| Crystal | Symmetry | Method | Result |
|---|---|---|---|
| Ba2TaO4 | C2/m | r2SCAN+rVV10 | atomization energy per atom 6.51 eV atom⁻¹; DOS at E_F 0.11 per eV per atom; γ_bare 1.82 mJ/(mol K²); mass per unit volume 5.79 g cm⁻³; E_form (SOC) -3.054 eV atom⁻¹ |
| Li2V2SeS3 | P3m1 | r2SCAN meta-GGA | atomization energy per atom 4.26 eV atom⁻¹; mass per unit volume 3.86 g cm⁻³ |